{"formula": "Co3FeSe4S4", "sg": "C2/m", "xc": "r2SCAN+rVV10", "mean distance d_avg of the 6 nearest atoms from the Fe site [Å]": 2.328}
{"formula": "Mg5FeS6", "sg": "C2/m", "xc": "r2SCAN meta-GGA", "mean distance d_avg of the 6 nearest atoms from the Fe site [Å]": 2.553}
{"formula": "Sr2FeNbO6", "sg": "C2/m", "xc": "DFT (PBEsol)", "remark": "not the ground state", "mean distance d_avg of the 6 nearest atoms from the Fe site [Å]": 2.007}